DFT results

formula	functional	remark	electron Schottky barrier [eV]	hole Schottky barrier [eV]	lab value
P4/mmm TiAl(110) on P-4m2 AlGaAs2(001) [zincblende (100)]	r²SCAN+rVV10 with HSE06 band edges	this method failed a lab check: a barrier's change between two metals on one substrate	1.31	0.44	-
ErSi on Si(001)	r²SCAN with HSE06 band edges	this method failed its lab check; 4f levels left out	0.43	0.69	ErSi on Si: Schottky barrier for electrons = 0.28 eV (film, to inversion layer on p-type Si), Schottky barrier for holes = 0.84 eV (p-type substrate)